DFT results

orthorhombic GaPd$_{5}$ (Pmmn); PBEsol; electronic density of states near the Fermi level (within about 0.4 eV): 0.914 states/eV per atom; Voigt–Reuss–Hill shear modulus: 38.38 GPa; VRH Young's modulus: 108.1 GPa; Poisson's ratio (Hill): 0.408; longitudinal wave velocity of the polycrystalline aggregate: 4.619 km s⁻¹; polycrystalline shear wave velocity: 1.822 km s⁻¹